| Formula | Method | Remark | Surface reaction energy ΔE, each adsorbate in its own cell [eV] |
|---|---|---|---|
| cleavage of cyclo[C(CH3)(SiI2)CHCHCHCH]* to cyclo[C(CH3)(SiI)CHCHCHCH]* + I* on HfSi(210), Si termination, with axis lengths b < c < a | RPBE//rev-vdW-DF2 | not checked against measurements | -0.78 |
| the reaction Ta(CH3O)4N* + H* → Ta(CH3O)3N* + CH3OH* on N-terminated ε-TaN(10-11) | r2SCAN+rVV10//rev-vdW-DF2 | this method puts whole depositions too far uphill | 0.69 |